Relaxed structures from a DFT study of these cases:
- an O vacancy with added 2 H near the interface of amorphous Al2O3 on β-Ga2O3(-201)
- an O vacancy near the interface of amorphous Al2O3 on β-Ga2O3(-201)

They can include metastable forms and reference structures, such as a clean host or a free molecule. Learned potentials proposed many of the starting structures, and made any amorphous part.

A periodic cell (Al48Ga60H2O161, charge +1, net moment 1 μB), relaxed in r2SCAN:
271
Lattice="10.5862 0 0 0.3246 10.5813 0 0 0 25.3893" pbc="T T T"
Al 0.517 9.891 0.012
Ga 6.018 8.639 0.098
Ga 3.735 6.62 0.223
Ga 9.934 2.22 0.32
Ga 7.88 0.106 0.411
Ga 1.759 4.21 0.37
O 3.439 4.819 0.793
O 5.501 6.909 0.768
O 1.045 2.645 1.015
O 0.471 5.481 1.027
O 7.654 9.033 0.999
O 9.642 0.441 1.146
O 8.442 6.09 1.128
O 4.81 9.928 1.072
O 3.914 1.875 1.234
O 6.231 3.997 1.171
O 6.71 1.402 1.254
O 8.787 3.346 1.32
O 2.649 7.667 1.252
O 10.528 8.467 1.285
O 1.891 10.403 1.287
Ga 6.481 5.851 2.025
Ga 4.37 3.736 2.085
Ga 2.112 1.583 2.205
Ga 1.074 7.159 2.22
Ga 8.729 7.994 2.171
Ga 3.243 9.251 2.154
Ga 5.09 0.767 2.429
Ga 7.293 2.869 2.503
Ga 9.393 4.925 2.454
Ga 10.877 10.091 2.609
O 2.784 3.19 3.147
O 4.96 5.289 3.128
O 7.155 7.334 3.139
O 9.918 6.694 3.231
O 3.341 0.359 3.283
O 5.526 2.5 3.325
O 7.692 4.614 3.339
O 2.093 6.014 3.404
O 4.316 8.168 3.391
O 1.52 8.813 3.385
O 9.29 9.427 3.434
O 0.66 1.062 3.459
O 10.537 3.897 3.516
O 6.488 10.228 3.49
O 8.362 1.741 3.585
Ga 3.8 6.482 3.947
Ga 1.67 4.344 4.044
Ga 6.013 8.51 4.004
Ga 7.822 0.077 4.147
Ga 10.043 2.242 4.146
Ga 3.178 0.54 5.137
Ga 9.736 6.899 5.102
Ga 5.361 2.664 5.18
Ga 7.546 4.786 5.188
Ga 1.368 8.97 5.224
O 4.878 0.977 5.714
O 7.059 3.1 5.738
O 9.25 5.223 5.714
O 0.824 7.301 5.728
O 3.046 9.457 5.746
O 3.644 6.628 5.849
O 2.042 1.734 5.948
O 4.203 3.859 5.918
O 1.465 4.503 5.909
O 6.391 5.984 5.917
O 8.589 8.075 5.93
O 5.847 8.731 5.885
O 7.673 0.277 5.984
O 9.858 2.408 5.985
O 10.78 10.186 5.964
Ga 2.652 3.276 6.948
Ga 4.828 5.408 6.91
Ga 1.874 6.257 6.926
Ga 7.029 7.513 6.935
Ga 4.076 8.377 6.921
Ga 0.49 1.152 6.974
Ga 8.091 2.042 6.982
Ga 10.271 4.163 6.967
Ga 9.218 9.606 6.968
Ga 6.236 10.501 6.956
O 5.251 7.151 7.948
O 9.301 0.795 7.984
O 6.539 1.465 8.02
O 0.889 2.929 7.986
O 8.71 3.576 8.026
O 3.073 5.046 7.952
O 0.327 5.679 8.009
O 2.505 7.798 7.958
O 7.434 9.258 7.98
O 4.7 9.914 7.99
O 1.512 0.103 8.234
O 3.681 2.229 8.212
O 5.855 4.359 8.201
O 8.045 6.459 8.217
O 10.236 8.559 8.229
Ga 5.369 2.677 8.749
Ga 3.217 0.535 8.758
Ga 7.548 4.789 8.77
Ga 9.745 6.877 8.772
Ga 1.357 8.989 8.758
Ga 9.137 0.964 9.818
Ga 0.719 3.112 9.829
Ga 2.901 5.219 9.795
Ga 5.093 7.321 9.793
Ga 7.282 9.423 9.825
O 0.222 1.437 10.42
H 8.071 2.007 10.434
O 2.416 3.549 10.414
O 4.586 5.658 10.405
O 6.773 7.753 10.421
O 8.96 9.886 10.424
O 5.789 0.045 10.628
O 3.075 0.72 10.64
O 5.286 2.82 10.641
O 10.13 4.316 10.616
O 1.766 6.415 10.638
O 3.922 8.509 10.577
O 1.177 9.175 10.634
O 7.408 4.884 10.662
O 9.573 7.055 10.659
Ga 1.267 0.356 11.622
Ga 5.605 4.613 11.639
Ga 0.2 5.881 11.631
Ga 2.378 7.963 11.626
Ga 4.54 10.009 11.604
Ga 6.257 1.524 11.729
Ga 3.434 2.482 11.658
Ga 7.795 6.744 11.701
Ga 10.005 8.828 11.654
Ga 8.672 3.909 11.776
O 1.9 1.881 12.645
O 6.945 3.234 12.564
O 4.063 4.04 12.666
O 6.243 6.106 12.683
O 8.447 8.269 12.665
O 2.809 9.696 12.66
O 10.616 10.374 12.654
O 4.663 1.303 12.783
O 9.608 2.653 12.815
O 1.157 4.745 12.8
O 8.995 5.503 12.81
O 0.606 7.606 12.757
O 5.596 8.993 12.835
O 7.428 0.551 12.851
O 3.389 6.943 12.905
Ga 2.828 5.261 13.303
Ga 9.127 0.983 13.399
Ga 0.732 3.067 13.387
Ga 5.093 7.329 13.443
Ga 7.28 9.432 13.426
H 6.989 3.125 13.534
Al 2.731 9.852 14.426
Al 4.635 1.41 14.593
Al 8.948 5.575 14.642
Al 0.47 7.739 14.557
O 4.369 10.334 14.968
O 1.21 0.342 15.144
O 2.587 5.197 15.124
O 10.602 6.095 15.108
O 2.081 8.34 15.123
O 8.989 1.092 15.242
O 6.194 2.019 15.245
O 0.633 2.993 15.216
O 3.391 2.468 15.319
O 8.42 3.99 15.258
O 7.902 6.876 15.264
O 5.207 7.554 15.275
O 7.166 9.629 15.263
O 9.922 8.866 15.373
O 5.433 4.78 15.54
Al 3.792 4.147 15.856
Al 1.772 1.799 16.026
Al 6.343 6.402 16.076
Al 5.453 9.196 16.119
Al 7.2 0.758 16.18
Al 9.571 2.825 16.217
Al 10.469 10.445 16.157
Al 6.737 3.633 16.256
Al 1.193 5.314 16.349
Al 8.445 8.342 16.397
Al 2.273 8.391 16.924
O 5.572 0.149 17.123
O 0.047 1.46 17.142
O 7.883 2.434 17.186
O 10.51 4.261 17.215
O 7.133 5.28 17.225
O 3.874 9.104 17.247
O 8.654 10.23 17.236
O 1.464 6.847 17.299
O 6.664 8.003 17.29
O 2.903 4.277 17.386
O 0.983 9.536 17.439
O 2.544 1.108 17.556
O 9.318 7.226 17.692
Al 4 0.158 17.944
O 5.542 3.396 17.875
Al 1.004 0.488 18.323
Al 8.329 5.875 18.326
Al 4.086 4.051 18.648
Al 0.354 7.402 18.695
Al 7.883 0.293 18.893
Al 7.066 3.22 18.918
Al 10.331 4.072 18.946
O 8.572 4.225 19.111
Al 6.644 8.14 19.1
O 6.745 1.548 19.411
O 4.322 5.527 19.577
O 10.755 5.727 19.55
O 2.155 7.832 19.614
O 4.329 0.369 19.697
O 7.515 6.675 19.685
O 4.953 8.258 19.688
O 7.653 9.413 19.726
O 9.289 0.579 19.841
O 0.582 2.794 19.798
O 3.608 2.896 19.939
O 10.367 8.52 19.947
O 1.266 0.097 19.958
Al 3.651 7.075 20.092
Al 5.201 1.91 20.282
O 6.065 3.691 20.527
Al 2.054 3.01 20.769
Al 4.433 9.599 20.788
Al 0.045 1.186 20.926
Al 1.31 9.026 20.859
Al 9.145 9.487 20.924
Al 5.206 5.209 21.19
Al 0.418 5.773 21.302
Al 8.081 6.42 21.369
O 1.782 4.615 21.595
O 9.336 5.168 21.823
O 4.172 6.727 21.771
O 2.967 9.333 21.782
O 1.658 1.783 21.924
O 8.723 7.945 21.939
O 10.675 10.169 21.93
O 5.467 1.48 21.998
O 6.5 6.148 22.044
O 0.986 7.272 21.998
O 5.613 9.254 22.042
O 9.563 2.146 22.194
O 8.206 10.499 22.272
O 4.423 4.226 22.527
Al 6.224 0.002 22.724
Al 5.55 7.563 22.804
Al 5.679 3.021 22.898
Al 8.973 3.668 22.882
Al 2.809 4.722 23.075
Al 9.315 0.591 23.212
O 7.261 3.641 23.462
Al 3.163 9.361 23.572
Al 1.815 1.685 23.661
Al 1.065 7.304 23.735
Al 8.694 8.204 23.698
O 6.974 7.894 23.968
O 3.128 0.49 24.081
O 2.203 3.379 24.081
O 2.317 6.07 24.15
O 9.947 6.968 24.225
O 4.34 8.11 24.155
O 0.303 0.984 24.322
O 1.587 8.895 24.26
O 9.835 4.078 24.385
O 9.469 9.668 24.378
O 5.351 2.378 24.492
O 6.254 10.45 24.47
O 8.316 1.608 24.635
Al 4.546 0.902 25.174
Al 6.931 2.836 25.228
Al 9.647 5.59 25.284

A periodic cell (Al48Ga60H2O161, charge +2), relaxed in r2SCAN:
271
Lattice="10.5862 0 0 0.3246 10.5813 0 0 0 25.3893" pbc="T T T"
Al 0.506 9.928 0.01
Ga 6.008 8.678 0.129
Ga 3.725 6.645 0.227
Ga 9.926 2.252 0.324
Ga 7.871 0.143 0.402
Ga 1.74 4.237 0.378
O 3.423 4.845 0.794
O 5.49 6.935 0.774
O 1.036 2.672 1.025
O 0.46 5.513 1.043
O 7.65 9.073 1.014
O 9.633 0.471 1.147
O 8.429 6.121 1.135
O 4.801 9.953 1.08
O 6.694 1.435 1.236
O 3.914 1.909 1.216
O 6.224 4.023 1.157
O 8.8 3.381 1.339
O 2.637 7.689 1.253
O 10.516 8.491 1.286
O 1.882 10.427 1.285
Ga 6.474 5.871 2.021
Ga 4.362 3.755 2.074
Ga 3.233 9.273 2.148
Ga 2.102 1.602 2.199
Ga 1.063 7.179 2.217
Ga 8.72 8.018 2.172
Ga 5.081 0.787 2.409
Ga 7.283 2.892 2.478
Ga 9.385 4.945 2.458
Ga 10.865 10.108 2.605
O 2.778 3.205 3.144
O 4.951 5.305 3.123
O 7.143 7.355 3.138
O 9.906 6.711 3.234
O 3.328 0.381 3.272
O 5.516 2.517 3.312
O 7.678 4.633 3.335
O 2.083 6.03 3.403
O 4.302 8.184 3.391
O 1.508 8.828 3.38
O 9.281 9.446 3.434
O 0.648 1.079 3.454
O 10.528 3.918 3.523
O 6.47 10.248 3.484
O 8.345 1.76 3.571
Ga 3.791 6.496 3.938
Ga 1.663 4.357 4.035
Ga 5.999 8.529 3.993
Ga 7.807 0.097 4.128
Ga 10.026 2.258 4.126
Ga 3.162 0.535 5.125
Ga 9.728 6.894 5.101
Ga 5.348 2.66 5.165
Ga 7.533 4.783 5.182
Ga 1.36 8.961 5.217
O 4.861 0.975 5.697
O 7.044 3.097 5.723
O 9.237 5.22 5.706
O 0.817 7.292 5.722
O 3.038 9.45 5.735
O 3.637 6.62 5.841
O 2.021 1.729 5.929
O 4.189 3.852 5.908
O 1.458 4.5 5.902
O 6.377 5.979 5.906
O 8.573 8.068 5.912
O 5.834 8.723 5.874
O 10.765 10.175 5.94
O 7.655 0.272 5.965
O 9.84 2.405 5.968
Ga 0.467 1.144 6.949
Ga 2.632 3.268 6.931
Ga 4.818 5.398 6.9
Ga 1.864 6.242 6.923
Ga 7.016 7.505 6.923
Ga 4.066 8.363 6.913
Ga 9.201 9.598 6.942
Ga 6.221 10.492 6.936
Ga 8.072 2.035 6.967
Ga 10.252 4.152 6.956
O 3.066 5.032 7.949
O 5.237 7.131 7.945
O 2.493 7.785 7.937
O 9.285 0.776 7.952
O 6.514 1.459 7.987
O 0.863 2.917 7.972
O 8.69 3.57 8.005
O 0.313 5.663 7.995
O 7.419 9.247 7.96
O 4.685 9.903 7.965
O 1.491 0.082 8.195
O 3.653 2.209 8.171
O 5.848 4.344 8.178
O 8.036 6.447 8.185
O 10.222 8.538 8.193
Ga 3.192 0.518 8.717
Ga 5.337 2.666 8.711
Ga 9.731 6.862 8.748
Ga 1.339 8.972 8.723
Ga 7.536 4.783 8.761
Ga 9.127 0.917 9.79
Ga 0.673 3.079 9.819
Ga 2.92 5.165 9.8
Ga 5.102 7.244 9.8
Ga 7.277 9.392 9.809
O 0.214 1.386 10.388
H 8.047 1.954 10.35
O 2.376 3.509 10.39
O 4.601 5.586 10.427
O 6.773 7.724 10.401
O 8.968 9.829 10.383
O 5.798 0.023 10.595
O 3.052 0.659 10.588
O 5.184 2.765 10.576
O 10.083 4.247 10.637
O 7.416 4.924 10.629
O 1.765 6.349 10.626
O 9.584 7.006 10.628
O 3.935 8.448 10.563
O 1.182 9.118 10.591
Ga 1.271 0.301 11.573
Ga 3.425 2.44 11.59
Ga 0.18 5.805 11.61
Ga 2.381 7.903 11.594
Ga 10.007 8.767 11.612
Ga 4.553 9.976 11.562
Ga 6.28 1.534 11.682
Ga 5.651 4.502 11.687
Ga 7.786 6.683 11.668
Ga 8.58 3.838 11.82
O 6.912 3.159 12.459
O 1.908 1.824 12.613
O 8.452 8.21 12.629
O 2.804 9.64 12.613
O 10.632 10.308 12.613
O 4.631 1.219 12.693
O 4.048 3.971 12.673
O 6.243 6.062 12.682
O 0.607 7.558 12.716
O 7.436 0.484 12.795
O 9.613 2.6 12.806
O 1.154 4.703 12.802
O 8.988 5.456 12.804
O 5.598 8.951 12.808
O 3.382 6.894 12.902
Ga 9.133 0.92 13.328
Ga 0.734 3.011 13.348
Ga 2.828 5.207 13.3
Ga 5.093 7.288 13.415
Ga 7.289 9.379 13.386
H 6.643 2.313 14.246
Al 2.705 9.783 14.37
Al 4.527 1.309 14.47
Al 0.458 7.716 14.504
Al 8.938 5.563 14.625
O 4.339 10.256 14.912
O 6.192 1.845 14.988
O 1.222 0.287 15.125
O 2.605 5.135 15.14
O 10.6 6.083 15.08
O 2.072 8.285 15.087
O 9.012 1.026 15.173
O 0.641 2.934 15.183
O 7.917 6.886 15.242
O 7.179 9.595 15.231
O 3.417 2.412 15.307
O 5.215 7.517 15.254
O 9.934 8.845 15.335
O 8.455 4.013 15.351
O 5.513 4.708 15.682
Al 3.836 4.099 15.86
Al 1.775 1.754 16.005
Al 7.26 0.71 16.127
Al 6.381 6.436 16.092
Al 5.469 9.175 16.075
Al 10.493 10.405 16.112
Al 9.584 2.757 16.166
Al 1.165 5.328 16.3
Al 8.464 8.346 16.381
Al 6.907 3.801 16.542
Al 2.298 8.35 16.877
O 5.553 0.207 17.028
O 7.874 2.298 17.048
O 0.049 1.408 17.11
O 10.567 4.233 17.201
O 3.896 9.07 17.209
O 8.665 10.197 17.214
O 7.246 5.423 17.279
O 1.501 6.813 17.294
O 6.662 8.037 17.279
O 3.057 4.193 17.423
O 0.993 9.472 17.437
O 2.533 1.065 17.536
O 9.363 7.283 17.683
Al 3.993 0.123 17.884
O 5.766 3.539 18.115
Al 0.992 0.444 18.312
Al 8.455 5.929 18.404
Al 4.186 4.068 18.706
Al 0.389 7.475 18.67
Al 7.894 0.35 18.855
Al 10.377 4.064 18.925
O 8.604 4.194 19.12
Al 6.666 8.155 19.096
Al 7.072 3.312 19.347
O 6.751 1.584 19.505
O 10.689 5.761 19.519
O 4.316 0.295 19.646
O 2.155 7.824 19.625
O 4.354 5.514 19.677
O 7.566 6.708 19.72
O 4.967 8.231 19.687
O 7.655 9.463 19.698
O 9.308 0.636 19.8
O 0.638 2.81 19.785
O 10.368 8.553 19.95
O 1.274 0.1 19.954
O 3.688 2.878 19.972
Al 3.651 7.072 20.112
Al 5.135 1.763 20.288
Al 2.096 3.032 20.771
Al 4.426 9.558 20.79
Al 0.066 1.216 20.914
O 6.156 3.748 20.85
Al 1.303 9.043 20.876
Al 9.139 9.534 20.917
Al 5.19 5.295 21.316
Al 0.41 5.806 21.277
Al 8.086 6.482 21.419
O 1.787 4.65 21.571
O 9.335 5.214 21.832
O 4.164 6.797 21.809
O 2.961 9.351 21.791
O 1.677 1.806 21.919
O 10.666 10.215 21.92
O 5.414 1.461 21.998
O 0.973 7.299 21.995
O 8.723 8.013 21.963
O 5.619 9.277 22.042
O 6.505 6.233 22.096
O 9.573 2.196 22.179
O 8.198 10.567 22.255
O 4.395 4.283 22.588
Al 6.221 0.026 22.736
Al 5.72 3.076 22.793
Al 5.55 7.625 22.849
Al 8.989 3.71 22.897
Al 2.774 4.748 23.094
Al 9.309 0.639 23.204
O 7.281 3.69 23.475
Al 3.151 9.395 23.585
Al 1.808 1.713 23.66
Al 1.05 7.335 23.735
Al 8.69 8.247 23.724
O 6.972 7.951 24
O 3.119 0.522 24.085
O 2.161 3.409 24.086
O 2.294 6.103 24.16
O 9.935 7.003 24.235
O 4.33 8.154 24.179
O 0.295 1.019 24.318
O 1.57 8.928 24.256
O 5.357 2.416 24.418
O 9.85 4.115 24.398
O 9.457 9.716 24.377
O 6.254 10.484 24.48
O 8.317 1.651 24.633
Al 4.552 0.965 25.142
Al 6.906 2.88 25.184
Al 9.639 5.626 25.294

A periodic cell (Al48Ga60H2O161, charge +1, net moment 1 μB), relaxed in r2SCAN:
271
Lattice="10.5862 0 0 0.3246 10.5813 0 0 0 25.3893" pbc="T T T"
Al 0.463 9.932 0.025
Ga 5.973 8.676 0.123
Ga 3.686 6.65 0.206
Ga 9.884 2.251 0.344
Ga 7.832 0.138 0.416
Ga 1.696 4.231 0.437
O 3.383 4.85 0.823
O 5.453 6.935 0.786
O 7.605 9.072 1.041
O 0.99 2.67 1.089
O 0.403 5.512 1.071
O 4.767 9.943 1.102
O 9.596 0.463 1.18
O 3.886 1.904 1.236
O 6.214 4.011 1.157
O 8.393 6.128 1.162
O 6.655 1.424 1.266
O 2.619 7.68 1.276
O 10.492 8.483 1.308
O 1.854 10.423 1.311
O 8.825 3.378 1.416
Ga 6.464 5.876 2.013
Ga 4.346 3.752 2.08
Ga 2.085 1.592 2.224
Ga 1.048 7.17 2.226
Ga 8.697 8.016 2.179
Ga 3.22 9.263 2.153
Ga 5.077 0.781 2.406
Ga 7.275 2.891 2.472
Ga 9.391 4.938 2.47
Ga 10.85 10.101 2.626
O 4.952 5.294 3.13
O 2.776 3.197 3.169
O 7.131 7.347 3.158
O 3.327 0.374 3.295
O 5.512 2.514 3.333
O 9.904 6.704 3.257
O 7.677 4.627 3.358
O 2.079 6.023 3.43
O 4.293 8.179 3.42
O 1.507 8.813 3.387
O 0.638 1.069 3.485
O 9.265 9.435 3.455
O 6.452 10.247 3.514
O 8.325 1.763 3.6
O 10.53 3.932 3.575
Ga 3.795 6.482 3.944
Ga 5.995 8.522 4.008
Ga 7.796 0.094 4.134
Ga 10.014 2.261 4.123
Ga 1.672 4.347 4.065
Ga 3.222 0.505 5.144
Ga 9.772 6.856 5.12
Ga 5.387 2.64 5.183
Ga 7.57 4.758 5.199
Ga 1.422 8.914 5.217
O 4.91 0.956 5.739
O 9.27 5.194 5.748
O 0.861 7.259 5.749
O 7.079 3.077 5.763
O 3.088 9.422 5.757
O 1.504 4.473 5.937
O 3.681 6.592 5.86
O 8.621 8.025 5.946
O 5.879 8.699 5.9
O 10.827 10.13 5.917
O 7.692 0.247 5.982
O 2.092 1.705 5.959
O 9.886 2.383 5.979
O 4.237 3.826 5.951
O 6.426 5.948 5.955
Ga 0.539 1.099 6.911
Ga 4.866 5.37 6.934
Ga 1.915 6.212 6.946
Ga 4.123 8.339 6.929
Ga 9.268 9.553 6.919
Ga 8.123 2.009 6.984
Ga 2.69 3.242 6.977
Ga 10.305 4.123 6.98
Ga 7.064 7.479 6.96
Ga 6.275 10.471 6.972
O 9.39 0.702 7.882
O 6.588 1.434 8.043
O 0.918 2.888 7.995
O 8.745 3.532 8.037
O 3.119 5.01 7.982
O 0.363 5.64 8.025
O 5.295 7.116 7.97
O 2.56 7.748 7.962
O 7.479 9.23 7.987
O 4.736 9.88 7.996
O 1.548 0.043 8.208
O 3.724 2.183 8.225
O 5.9 4.314 8.226
O 8.092 6.419 8.235
O 10.29 8.52 8.219
Ga 3.242 0.493 8.762
Ga 5.406 2.635 8.783
Ga 7.593 4.75 8.792
Ga 9.791 6.845 8.79
Ga 1.417 8.926 8.761
Ga 9.429 0.725 9.7
Ga 0.745 3.078 9.844
Ga 2.974 5.168 9.837
Ga 5.167 7.271 9.822
Ga 7.338 9.415 9.838
H 8.336 1.942 10.13
O 0.393 1.349 10.4
O 2.449 3.503 10.406
O 4.662 5.609 10.424
O 6.852 7.727 10.409
O 9.05 9.796 10.417
O 5.854 0.023 10.635
O 3.135 0.648 10.634
O 1.823 6.361 10.646
O 3.993 8.447 10.602
O 1.254 9.097 10.628
O 5.27 2.798 10.663
O 10.168 4.249 10.672
O 7.468 4.853 10.681
O 9.652 6.994 10.669
H 7.668 2.167 10.761
Ga 3.48 2.448 11.649
Ga 4.625 9.969 11.611
Ga 1.378 0.277 11.65
Ga 5.668 4.564 11.698
Ga 0.28 5.803 11.672
Ga 7.862 6.714 11.698
Ga 2.456 7.881 11.66
Ga 10.094 8.74 11.681
Ga 6.317 1.543 11.794
Ga 8.661 3.882 11.874
O 1.967 1.827 12.646
O 10.706 10.302 12.626
O 9.675 2.57 12.748
O 4.107 3.979 12.661
O 6.314 6.103 12.678
O 8.519 8.217 12.671
O 2.874 9.615 12.673
O 7.515 0.474 12.803
O 4.684 1.205 12.754
O 6.929 3.35 12.776
O 9.101 5.494 12.819
O 0.681 7.549 12.788
O 5.671 8.931 12.831
O 1.271 4.698 12.853
O 3.453 6.855 12.944
Ga 9.21 0.901 13.355
Ga 0.787 3.014 13.374
Ga 7.348 9.382 13.428
Ga 2.945 5.165 13.469
Ga 5.146 7.289 13.476
Al 2.778 9.749 14.449
Al 4.633 1.237 14.566
Al 6.867 3.42 14.595
Al 0.556 7.671 14.614
Al 9.125 5.55 14.655
O 4.431 10.171 14.942
O 6.274 1.785 14.988
O 1.277 0.27 15.136
O 8.547 3.91 15.054
O 10.768 6.007 15.128
O 9.066 1.001 15.178
O 0.693 2.922 15.193
O 5.646 4.577 15.23
O 2.156 8.256 15.171
O 2.857 5.071 15.273
O 7.987 6.723 15.333
O 5.31 7.407 15.316
O 7.244 9.528 15.259
O 3.494 2.344 15.37
O 9.969 8.782 15.398
Al 1.822 1.739 16.015
Al 6.41 6.125 15.966
Al 7.28 0.708 16.128
Al 4.041 3.928 16.12
Al 9.626 2.763 16.211
Al 5.537 9.085 16.174
Al 10.487 10.38 16.175
Al 8.446 8.323 16.445
Al 1.353 5.193 16.466
O 5.613 0.166 17.048
O 7.944 2.311 17.018
Al 2.325 8.34 16.987
O 0.09 1.406 17.118
O 10.475 4.196 17.18
O 8.698 10.233 17.241
O 1.488 6.81 17.35
O 6.724 8.096 17.338
O 3.934 9.077 17.265
O 2.642 4.205 17.443
O 6.929 5.265 17.407
O 1.021 9.494 17.449
O 2.581 1.062 17.549
O 5.085 3.526 17.669
O 9.298 7.207 17.708
Al 4.07 0.169 17.927
Al 6.966 3.416 18.099
Al 1.054 0.458 18.299
Al 8.216 5.944 18.38
Al 3.806 4.122 18.739
Al 0.317 7.424 18.704
Al 7.782 0.521 18.848
Al 10.218 4.1 18.92
O 8.464 4.248 18.984
Al 6.611 8.263 19.124
O 6.626 1.908 19.157
O 10.692 5.746 19.556
O 2.095 7.91 19.618
O 4.364 0.447 19.67
O 4.171 5.569 19.666
O 7.475 6.803 19.729
O 4.91 8.341 19.715
O 7.535 9.621 19.718
O 0.467 2.863 19.848
O 9.146 0.683 19.892
O 10.292 8.586 19.929
O 1.165 0.171 19.961
O 3.484 2.936 20.003
Al 3.596 7.178 20.126
Al 5.215 2.065 20.28
Al 1.937 3.06 20.822
Al 4.407 9.715 20.802
Al 10.526 1.269 20.913
Al 1.227 9.103 20.856
Al 9.054 9.595 20.883
O 5.814 3.718 20.96
Al 5.028 5.297 21.341
Al 0.322 5.815 21.308
Al 7.983 6.49 21.404
O 1.661 4.652 21.667
O 9.238 5.232 21.839
O 4.082 6.858 21.808
O 2.91 9.421 21.77
O 8.643 8.026 21.933
O 10.598 10.234 21.927
O 5.4 1.47 21.974
O 1.567 1.817 21.957
O 0.905 7.319 21.999
O 6.404 6.234 22.081
O 5.54 9.313 22.088
O 9.495 2.204 22.237
O 8.143 10.547 22.319
Al 6.159 0.064 22.749
Al 5.608 3.131 22.761
O 4.289 4.399 22.762
Al 5.481 7.637 22.83
Al 8.892 3.73 22.898
Al 9.258 0.642 23.219
Al 2.648 4.751 23.168
O 7.193 3.698 23.489
Al 3.103 9.401 23.561
Al 1.738 1.711 23.68
Al 0.98 7.362 23.733
Al 8.626 8.281 23.683
O 6.917 7.955 23.996
O 3.056 0.523 24.102
O 2.063 3.398 24.151
O 2.193 6.121 24.216
O 9.868 7.032 24.241
O 4.267 8.149 24.193
O 1.525 8.944 24.263
O 0.237 1.021 24.362
O 5.272 2.413 24.407
O 9.756 4.135 24.411
O 9.41 9.722 24.407
O 6.202 10.493 24.505
O 8.261 1.666 24.68
Al 4.491 0.967 25.14
Al 6.822 2.874 25.14
Al 9.586 5.649 25.295
